According to MACE-MPA-0 (machine-learned potential), Hf substituting for Nb in TaNbAl6 in Cmmm (under -0.75% of biaxial strain in the (010) plane ({001} on the underlying tetragonal axes), 1 in 4) has a substitution energy of 0.3 eV.
At the SevenNet-l3i5 (machine-learned potential) level, the C_N defect in TaN in P63/mmc, #194 (1 in 18) shows a substitution energy of 1.0 eV.